In2ZnTi (No. 123) by HSE03 -> elastic Debye temperature 326.4 K
V2Ti4W2Ta (No. 12) by GGA-PBEsol -> elastic Debye temperature 329.9 K
NiNa2O3 (No. 12), keeping the Na2PdO3 lattice by GGA-PBEsol -> elastic Debye temperature 534.9 K
Al3B3Sb4As2 (No. 156) by r²SCAN -> elastic Debye temperature 369.4 K
Ga4AsSb3 (I-42m) by r²SCAN -> elastic Debye temperature 284.2 K
AlMo (C2/m) by r²SCAN -> elastic Debye temperature 458.9 K
Bi2Ti3ScP2 (No. 164), ordered P3m1 structure with 2% unlike-atom pairs by GGA-PBEsol -> elastic Debye temperature 322.8 K
CrCo5 (Amm2) by MEAM (force field) -> elastic Debye temperature 419.8 K
AlNb3N (No. 63) by GGA-PBEsol -> elastic Debye temperature 490.0 K
HfZnGa2 (P4/mmm) by GGA-PBEsol -> elastic Debye temperature 347.0 K
CaC2-II (C2/c) by GGA-PBEsol -> elastic Debye temperature 375.1 K
Al2Sr (No. 191), keeping the SrGa2 lattice by GGA-PBEsol -> elastic Debye temperature 359.6 K
Rb3K2LiP2 (R-3m) by GGA-PBEsol -> elastic Debye temperature 182.0 K
In3RbI4 (No. 65) by r²SCAN -> elastic Debye temperature 106.4 K
Li2CdSiS2Te2 (C2), on the lattice of Li2ZnSiS2Te2 by GGA-PBEsol -> elastic Debye temperature 197.6 K
RuPd4IrSi3 (Amm2) by r²SCAN -> elastic Debye temperature 338.8 K
La6Sb3PSe2 (C2/m) by r²SCAN -> elastic Debye temperature 255.9 K
Pd2SeS3 (No. 4) by rVV10 -> elastic Debye temperature 248.0 K
AlPd3Au3Pt (No. 15) by r²SCAN -> elastic Debye temperature 229.4 K
CrCuNi2 (F222) by MACE-MPA-0 (machine-learned potential) -> elastic Debye temperature 464.9 K
PtRu5Nb4 (No. 12) by GGA-PBEsol -> elastic Debye temperature 393.5 K
W2La8Te4SeS (No. 12) by GGA-PBEsol -> elastic Debye temperature 209.5 K
MnScGe (No. 62) by SevenNet-l3i5 (machine-learned potential) (remark: not the ground state) -> elastic Debye temperature 318.2 K
HfPdNiAl (P63mc) by SevenNet-0 (machine-learned potential) -> elastic Debye temperature 269.3 K